| compound | system | method | shortest bond from adsorbate N to surface Mo [Å] | N-H bond length within the adsorbate [Å] |
|---|---|---|---|---|
| NH<sub>2</sub> adsorbed on PF<sub>3</sub>-precovered Mo(110) with 3.6 PF<sub>3</sub> per nm² | 1.12 nm² cell | rev-vdW-DF2 | 2.16 | 1.03 |